Calculated properties

CdZn2S3 (P3m1, No. 156), +2.4% biaxial strain in the (0001) plane by DFT (PBE) → total energy per atom referenced to zero strain 8.414 meV atom⁻¹, half-trace of the in-plane stress tensor (compression negative) 2.623 GPa